formula & symmetry & system & functional & remark & result \\
\hline
the transition state of the gas-phase silylation SiH2Cl2 + Si2Cl6 → SiHCl2SiCl3 + SiHCl3 & - & singlet path & ωB97X-D3(BJ) & - & Si···H separation in the nascent bond 1.57 Å; Mayer bond order of the incipient Si···H bond 0.49 \\
reaction Ti(CH3CH(CH3)O)(CH3C(CH3)O)* → Ti(CH3CH(CH3)O)* + CH3C(CH3)O* on Al-terminated γ-TiAl(110) & - & - & r²SCAN+rVV10//rev-vdW-DF2 & the same calculation in rev-vdW-DF2 missed its lab check; the energy of spin polarization is rev-vdW-DF2's; the slab's lower magnetic state isn't used & forward activation barrier from the adsorbed reactant 1.83 eV \\
amorphous In-Ga-Zn oxide (In:Ga:Zn = 1:1:4) & - & Zn atom (bonded to 4 O; 3.97 Å from the defect) at interstitial H (charge -1; as a hydroxyl; nearest metals In at 2.5 Å, Zn at 2.7 Å, Zn at 2.7 Å, Zn at 2.7 Å and Zn at 2.7 Å) & LAK on r²SCAN geometries & such values missed their lab check; a learned potential made the glass; metals trap two of the electrons, and in HSE06 such forms are almost never as stable as charge +1; includes a lasting rearrangement of the glass & ⁶⁷Zn NQCC (C_Q) -23.1 MHz \\
O vacancy with one H inside, in amorphous InZnO (cation ratio In:Zn = 1:1) & - & charge: +1, H–Zn bond: 1.68 Å, H–In bond: 2.08 Å, nearest O to H: 2.74 Å & r2SCAN meta-GGA & a learned potential made the glass; this method's wavenumbers just missed their lab check & top harmonic frequency among the H vibrations 1285 1/cm; net atomic charge of H from Bader analysis -0.46 e \\
initially bare Si0.5Ge0.5(100), with buckled dimers (p(2×2)), after adsorbing 13.1 F per nm² & - & removal of one surface atom as GeF4(g), simulation cell with a 1.23 nm² cross-section parallel to the surface & RPBE//r²SCAN+rVV10 & not checked against measurements; a rebuilt layer, which a real surface needn't reach; an upper bound; one random arrangement of the alloy & E_removal (easiest site found, any ligands from the surface) 3.75 eV \\
gaseous Ni(OAc)2 & - & name: bis(acetato)nickel & ωB97M-V//ωB97X-D3(BJ) & a ground state's spin is unsure & contribution of nickel 3d atomic orbitals to the molecular orbital that loses an electron on vertical ionization 92 %; contribution of oxygen 2p atomic orbitals to the molecular orbital that loses an electron on vertical ionization 8 %; r_rms (ionized orbital, vertical ionization) 0.9 Å \\
aqueous cleavage of the Al-N bond of [Al(OH)3-NH2]⁻ (a cluster model of AlN in an alkali) by HF with H3O⁺ & - & explicit solvation by 3 extra waters, 1 molar etchant in preassociated form, bond from metal to entering group formed first & ωB97M-V/C-PCM//B3LYP-D4 & this method missed its lab check; the change with temperature is unreliable; the metal has fewer neighbors than in many solids, so may react far more easily than its film; the metal may hold too few waters; ωB97M-V's barriers on metals are below measured ones & log10(k_Eyring/s⁻¹) per bond at 80 °C with 1 mol/L pre-associated etchant 9.5 \\
bare Cu(111) & - & ordered monolayer of the carboxylic acid C19H38O2 (R-COOH → RCOO* + ½ H2, R = octadecyl) & BEEF-vdW on rev-vdW-DF2 geometries & this kind of calculation missed its lab check & optimal packing density among 3.64, 4.55 and 5.21 (lowest energy per molecule) 5.21 molecules/nm² \\
non-crystalline In-Ga oxide of metal composition In:Ga = 1:1 & - & In atom (neighbours O at 2.04, 2.11, 2.18, 2.28 and 2.39 Å; H at 1.95 Å; nearest metal Ga at 2.95 Å; 1.95 Å from the defect) at interstitial H (charge 0; as H on metal; nearest metals In at 1.9 Å, Ga at 2.3 Å, In at 2.5 Å, Ga at 2.9 Å and In at 3.1 Å) & r2SCAN meta-GGA & a learned potential made the glass; the structure isn't a minimum in HSE06; this method's Ga and In couplings were 30 to 70% too small in two measured radicals; the isotropic part lacks core polarization; this form is never the stable one in HSE06 & isotropic ¹¹⁵In HFCC -386 MHz; smallest-magnitude eigenvalue of the In-115 hyperfine matrix -316 MHz; principal ¹¹⁵In hyperfine coupling constant of intermediate magnitude -417 MHz; ¹¹⁵In HFCC (largest-magnitude principal component) -426 MHz \\
dissociative ionization of gas-phase FCN by electron impact to give CN⁺ + F + 2e⁻ & - & parent molecule: cyanogen fluoride & ωB97M-V//ωB97X-D3(BJ) & - & thermochemical threshold at 0 K 19.35 eV \\
amorphous In-Ga-Zn-O (In:Ga:Zn = 5:1:3) & - & In atom (bonded to 6 O; 2.57 Å from the defect) at interstitial H (charge +1; as a hydroxyl; nearest metals Zn at 2.3 Å, Zn at 2.6 Å, In at 2.6 Å, In at 2.6 Å and Ga at 2.8 Å) & r2SCAN meta-GGA & such values missed their lab check, which had only other elements; a learned potential made the glass & ¹¹⁵In quadrupolar coupling constant C_Q -157 MHz; electric-field-gradient (EFG) asymmetry η 0.86 \\
aqueous species RuF3(H2O)3⁻ & - & octahedrally coordinated, singlet spin state & B3LYP-D4/C-PCM with no outer waters & - & highest harmonic frequency 3802 1/cm \\
wurtzite AlN with Ca on 16.7% of the cation sites and V on 8.33% of the cation sites & - & stress-free, one quasi-random Al36Ca8V4N48 cell & HSE06 hybrid DFT & the same calculation in r2SCAN+rVV10 missed its lab check & ion-clamped dielectric constant perpendicular to c 4.80; ε_zz^∞ (z ∥ c) 4.92 \\
reaction Ru(EtCp)2* → Ru(EtCp)* + (EtCp)* on Ru(0001) precovered with 0.6 (EtCp) per nm² & - & 1.59 nm² of surface per periodic cell & rev-vdW-DF2 & this method missed its lab check on clean surfaces' barriers; any barrier to entering the layer is left out; DFT didn't follow the whole path & E_TS relative to the gas-phase reactant 0.09 eV \\
protolytic elimination of HCl from Al(CH3)2Cl + HI to form Al(CH3)2I in the gas phase & - & - & ωB97X-D3(BJ) & - & d(Al-Cl) for the reacting bond of reactant 1 2.11 Å; Mayer bond order of the reacting Al-Cl bond in the first reactant 1.14; Hirshfeld charge of Al in the first reactant 0.58 e; bond distance d(H–I) (reactant 2, reacting bond) 1.61 Å; Mayer bond order (MBO) of the reactive H–I bond in the second reactant 0.99 \\
Co_i in CDO (SiCOH), CH3/Si = 2/3 & - & charge q = -1, E_F − E_VBM = E_g/2, mean of the per-cell minimum-energy sites & PBEsol on r²SCAN geometries & not checked against measurements; the glass is a bond-switching model & dissolution energy relative to bulk Co 5.94 eV; solution energy relative to a free cobalt atom 0.12 eV \\
Si at the bcc Mo Σ11 (113)[1-10] symmetric tilt boundary & - & site of lowest segregation energy, one solute atom per 0.99 nm² & r2SCAN meta-GGA & - & distance between the silicon solute and its closest molybdenum neighbor 2.49 Å; Bader partial charge of the Si impurity atom -0.64 e; Voronoi volume V_V of solute Si 14.0 Å^3 \\
two-atom system of uncharged Kr and Os in free space & - & lowest electronic state found, unrestricted calculation & scalar-relativistic r²SCAN & - & spin-squared expectation value ⟨S²⟩ at 1.4 Å 2.01; spin-squared expectation value ⟨S²⟩ at 1.5 Å 2.02; spin-squared expectation value ⟨S²⟩ at 1.6 Å 2.02; spin-squared expectation value ⟨S²⟩ at 1.8 Å 2.01; spin-squared expectation value ⟨S²⟩ at 2 Å 2.14; spin-squared expectation value ⟨S²⟩ at 2.2 Å 6.01 \\
elementary step Ta(NH2)Cl4* → Ta(NH2)Cl3* + Cl* on the N-terminated (10-11) surface of ε-phase TaN & - & - & rev-vdW-DF2 & - & Ta-Cl bond length in the transition state (breaking bond) 3.08 Å; magnitude of the TS imaginary frequency with the slab atoms held fixed 75 1/cm; Bader charge on the adsorbate in the transition state (net) -0.96 e; zero-point vibrational energy correction to the forward reaction barrier -0.01 eV \\
W (110), bare & - & triethylaluminium adsorbed on a full inhibitor layer of aniline (bound by aniline → C6H6N* + ½ H2; 2.0 per nm²), less one molecule per cell,, cell footprint 1.48 nm² & rev-vdW-DF2//r²SCAN+rVV10 & not checked against measurements & adsorption energy for molecular (undissociated) adsorption, negative if favourable -2.17 eV \\
the gas-phase dissociative electron attachment e⁻ + SbMe2(SMe) → SbMe(SMe)⁻ + CH3 & - & - & r²SCAN-D4//ωB97X-D3(BJ) & not checked against measurements & thermochemical threshold at 0 K 0.96 eV \\
Gd-substituted polar orthorhombic ZrO2 with Gd on 6.25% of cation sites and 1.56% of the O sites vacant to compensate it & - & (111) layer under equibiaxial strain of +1%, one Zr30Gd2O63 special quasi-random cell, domain-wall-free switching through Pbcm with oxygen displaced across the cation layers & DFT (PBEsol) & the same calculation in r2SCAN+rVV10 missed its lab check; real films switch at far lower fields & intrinsic switching field from the maximum slope of the energy path, forward 16.1 MV/cm; intrinsic switching field from the maximum slope of the energy path, backward 15.1 MV/cm \\
removal of one bromine atom from an isolated AuBr2 molecule to leave AuBr & - & - & CCSD(T)//ωB97X-D3(BJ) & not checked against measurements & energy required to break the bond at T = 0 K 2.04 eV \\
reaction between adsorbed acetylacetonate and adsorbed atomic oxygen forming CH3C(O)CHC(CH2)O* and OH* on Rh(211) & - & acac: acetylacetonate & r²SCAN+rVV10//rev-vdW-DF2 & the same calculation in rev-vdW-DF2 missed its lab check; a lower path, on which other bonds change too, may exist; the barrier may be too low, as DFT didn't follow the whole path; the slab's lower magnetic state isn't used & activation energy E_a (reference: reactants adsorbed separately) 0.91 eV \\
one H2O molecule on free-standing graphene with a ten-atom hole (two fused rings) whose 8 rim atoms each carry one H & - & - & RPBE-D3(0) on r²SCAN+rVV10 geometries & r2SCAN+rVV10 missed its lab check on the few such cases measured; partly strain, at r2SCAN+rVV10's lattice constant & translocation barrier measured from the physisorption minimum 0.192 eV \\
SiOCH, modeled as methylated amorphous SiO2 with 2.8 Si-CH3 and 1.4 OH per nm² & - & reaction Ru(tmm)(CO)3 → Ru(tmm)(CO)2* + CO (Ru(tmm)(CO)3 = tricarbonyl(trimethylenemethane)ruthenium) at a full inhibitor layer of HCOOH (bound by HCOOH + OH* → CHO2* + H2O; 1.4 per nm²), less one molecule per cell,, cell footprint 1.45 nm² & ωB97M-V//r²SCAN+rVV10 & not checked against measurements; an unconfirmed saddle; one patch of a glass that a learned potential made; the slab may have a lower form & saddle-point energy relative to the isolated reactants 1.07 eV; activation barrier relative to the adsorbed state 1.65 eV; ΔE_TS, inhibited minus uninhibited surface, each at its best site -0.04 eV \\
monoclinic hafnium dioxide & P21/c, no. 14 & pair made of an oxygen-site vacancy and a hafnium-site vacancy, charge -3, spin 1/2, on the O site with 3 Hf at a mean 2.08 Å, about C1 symmetry, nucleus: Hf with 6 O at 2.03 to 2.23 Å, with the most spin & r²SCAN on HSE06 geometries & - & N↑ − N↓ in the atom's Voronoi cell 0.378 electrons \\
Fd-3m silicon host with thallium impurities at 3.12% occupancy of the Si site (1.5×10²¹ cm⁻³) & - & without spin-orbit coupling, periodic arrangement of neutral dopant atoms, undoped bulk r2SCAN cell dimensions & r2SCAN meta-GGA & not checked against measurements & Fermi-surface spectral weight of the unfolded band 59 %; proportion of the band's wavefunction weight on Tl sites at E = E_F 14 %; projection of the pristine host band onto the atom the dopant replaces, at the Fermi surface 3.1 % \\
amorphous In-Ga-Zn-O (In:Ga:Zn = 2:1:1) & - & O atom (bonded to 1 In, 1 Ga and 2 Zn at 1.91 to 2.13 Å), pristine structure from quench run 5 & LAK on r²SCAN geometries & such values missed their lab check; a learned potential made the glass; the sign means little, as η is near 1 & ¹⁷O NMR quadrupolar coupling parameter C_Q -2.52 MHz \\
amorphous In-Zn oxide (In:Zn = 2:1) & - & O atom (bonded to 3 In; 3.34 Å from the defect) at an O vacancy (charge 0; the missing O was bonded to 3 In; nearest metals In at 1.7 Å, In at 1.8 Å, In at 2.8 Å, In at 3.3 Å and In at 3.7 Å) & r2SCAN meta-GGA & such values missed their lab check; a learned potential made the glass & ¹⁷O NMR quadrupolar coupling parameter C_Q 4.67 MHz; electric-field-gradient (EFG) asymmetry η 0.65 \\
InGaZnO4 (indium gallium zinc oxide) & P2/m, no. 10 & pair made of a hydrogen interstitial and a zinc-site vacancy, ordered cation arrangement, net magnetization 1 μB (q = +2), 0 μB (q = +1) & r2SCAN meta-GGA & one charge would lose its carrier to a band; such values missed their lab check & energy of the effective phonon mode at charge +2, 1D configuration coordinate for the +2/+1 transition 22 meV; Franck–Condon shift d_FC in charge state +1, from the geometry of charge state +2 0.76 eV; Huang–Rhys factor S for relaxation in charge state +1 from the geometry of charge state +2 19; energy of the effective phonon mode at charge +1, 1D configuration coordinate for the +2/+1 transition 34 meV; emission linewidth at 0 K for electron capture by the +2 charge state 0.49 eV \\
gas-phase dissociative electron attachment e⁻ + SiH3(CH2tBu) → SiH3⁻ + CH2tBu & - & - & PBE0-D3(BJ)//ωB97X-D3(BJ) & not checked against measurements & thermochemical threshold at 0 K 2.15 eV \\